First-principles data

## gas-phase dissociative electron attachment e⁻ + Ta(NtBu)F2 → TaF2⁻ + NtBu
PBE0-D3(BJ)//ωB97X-D3(BJ) results
remark: not checked against measurements; a ground state's spin is unsure
thermochemical threshold energy at 0 K: 4.61 eV